First-principles data

| formula | symmetry | system | lab value | method | remark | net magnetic moment [μB/atom] |
|---|---|---|---|---|---|---|
| Ba2HfCrO6 (barium hafnium chromium oxide) | #123 | - | - | HSEsol | - | 0.20 |
| VCl3 | - | sheet | - | BLYP | - | 0.50 |
| BiMn2SbO6 | R3 | - | - | RPBE | - | 0.80 |
| VNb2TaO8 (vanadium niobium tantalum oxide) | #10 | [100] axis strained uniaxially by -1% | - | DFT (PBE) | doubtful | 0.23 |
| intermetallic Ta4Co6RhCu | #8 | pressure: 4.5 GPa | - | r2SCAN meta-GGA | - | 0.69 |
| C2/c ferrous metasilicate clinopyroxene | - | ferromagnetic configuration | - | LDA+U | - | 0.80 |
| intermetallic FePt3 | #123 | pressure: 6 GPa | FePt3 (disordered, Fm-3m) at ambient pressure: saturation moment per atom = 1 μB (disordered by plastic deformation, 24.9 at.% Fe) | PW91 | - | 0.00 |
| cobalt aluminide | #221 | lattice parameters set to IrAl values | - | revTPSS | - | 0.07 |
| Li2MnF5 (lithium manganese fluoride) | #15 | uniaxial [010] strain of +2%, laterally clamped | - | TPSS | not the ground state | 0.50 |
| VNbSe4 | Cmmm | +2% biaxial strain in the (001) plane | - | MS2 | - | 0.27 |
| FeGeSi | #65 | under biaxial strain of -2% in the (001) plane | - | DFT (PBEsol) | - | 0.33 |
| NiBrI | - | free-standing 2D crystal | - | PBE+U | - | 0.67 |